First-principles data

adsorbed Co atom (Co_ad) on free-standing monolayer 1T-HfS2
functional: HSE06
remark: such sites, shapes and spins missed their lab check
height of the Co atom above the sheet's outer atomic plane (charge +1): 0.68 Å
Bader charge of the Co atom (charge +1): 0.64 e
distance from the Co atom to its nearest neighbour, S (charge -1): 2.20 Å
height of the Co atom above the sheet's outer atomic plane (charge -1): 0.43 Å
Bader charge of the Co atom (charge -1): 0.34 e